First-principles data

Formula	Space group	System	Functional	Remark	Surface energy [J/m²]
TiCoP	Pnma	(001) surface, 10.2 Å film	HISS	doubtful: it includes the strain energy of another functional's geometry	3.1
Ti5Ru4Pd	P4/mmm	(101) surface, 9.0 Å film	PET-OMat-S (machine-learned potential)	-	2.5
(10-10) hexagonal Ga3MnLa3Ge2 surface	P-62m	6.2 Å film	MACE-MPA-0 (machine-learned potential)	not the ground state	0.8
(11-20) rhombohedral NiBaF6 surface	R-3m	3.7 Å film	SevenNet-0+D3(BJ) (machine-learned potential)	-	0.4
(100) tetragonal Al2Zr3 surface	P42/mnm	11.4 Å film	PBEsol	-	2.0
(100) tetragonal GaCu2LaGe surface	P4/nmm	6.3 Å film	HSE06	doubtful: it includes the strain energy of another functional's geometry	1.3
(101) tetragonal InFe2Hf3 surface	P4/mmm	11.7 Å film	PBEsol	-	2.2
(110) orthorhombic AlZr3N surface	Cmcm	6.4 Å film	r²SCAN	-	2.1
(101) tetragonal TiMg surface	P4/nmm	16.4 Å film	HSE06	doubtful: it includes the strain energy of another functional's geometry	1.4
(010) monoclinic SnPbSTe surface	P21/m	4.3 Å film	PBEsol	-	0.2
(100) orthorhombic SnSi4C surface	Imm2	7.1 Å film	r²SCAN	-	1.1
(110) cubic CuRuYLa surface	F-43m	7.3 Å film	SevenNet-l3i5 (machine-learned potential)	-	0.6